Computed values

a 5-layer stack of BN in Ab Bc Ca Ab Ba stacking, sites lettered from the bottom, anions in capitals | rev-vdW-DF2 (remark: not checked against measurements) | lattice constant (fixed at the lone layer's) 2.509 Å | interlayer binding energy (per interface) 21.25 meV/Å² | electrostatic potential step (vacuum above minus below) 421.2 mV | out-of-plane 2D polarization (positive upward) 3.729 pC/m
HF on Ir(111) | detailed balance with unit sticking on rev-vdW-DF2 (remark: this method missed its lab check on binding energies) | log10 of the desorption rate constant in s⁻¹ (200 °C) 11.9 | log10 of the desorption rate constant in s⁻¹ (300 °C) 12.1 | log10 of the desorption rate constant in s⁻¹ (400 °C) 12.2
bare Mo(110) surface, ordered monolayer of the carboxylic acid C12H24O3 (R-COOH → RCOO* + ½ H2, R = 11-hydroxyundecyl), 4.77 molecules/nm², 1 per cell | rev-vdW-DF2 (remark: a carboxylate has bent over, and binds through its carbon too) | number of gauche bonds in the tails 0 per cell | mean number of bonds to the surface 6 per molecule | mean bond length from the molecule's O to the surface's Mo 2.19 Å | mean bond length from the molecule's C to the surface's Mo 2.46 Å
gas-phase DEA channel SiCl(OH)2 + e⁻ → SiCl(OH) + OH⁻ | B2GP-PLYP-D3(BJ)//ωB97X-D3(BJ) (remark: not checked against measurements) | thermochemical threshold energy at 0 K 1.71 eV
Ga + Sn system (two neutral atoms in free space), most stable electronic state found within the spin-unrestricted approach | scalar-relativistic r²SCAN | expectation value of S² (2.2 Å apart) 3.75 | expectation value of S² (2.4 Å apart) 3.76
diamond cubic Si, substitutional Sb impurity complexed with a substitutional Au impurity, net magnetization 2 μB (q = 0), 1 μB (q = -1) | DFT-r2SCAN (remark: the spin is unsure; such values missed their lab check) | emission width at 0 K (hole capture at charge -1) 0.09 eV
ZrB2 (space group P6/mmm, no. 191), Al-on-B substitution | DFT-r2SCAN | Bader charge of Al 1.54 e | magnetic moment of Al 0.0 μB | relaxation volume 11.4 Å³ | shortest Al-B distance 2.01 Å
Cd-substituted perovskite SrTiO3 (1 Cd on Sr sites per 8 formula units), fully relaxed, space group P-4m2, pseudocubic a ≤ b ≤ c, single-domain response at constant strain, 0 K | DFT (LDA) (remark: the same calculation in r2SCAN+rVV10 missed its lab check; functionals disagree on whether it's polar; omits the quantum motion that keeps real SrTiO3 non-polar) | mean static permittivity 800 | static permittivity along a 1040 | static permittivity along b 1040 | static permittivity along c 327